First-principles data

* TiCoAl2 [P4/mmm]: EAM (force field) B_0 110 GPa
* scheelite-type lutetium orthovanadate: PET-OMAD-S (machine-learned potential) C44 46.55 GPa, Poisson's ratio ν_H in the Hill approximation 0.308, longitudinal acoustic velocity (polycrystalline average) 4.998 km/s, polycrystalline shear wave velocity 2.634 km/s, elastic-constant Debye temperature T_D 390.6 K
* BaSrPtGa [R3m], at 2 GPa: PBEsol (remark: without LO-TO splitting) highest Γ-point phonon frequency 198 cm-1
* TaNb3C2N2 [P3m1]: r²SCAN E_f -0.82 eV atom⁻¹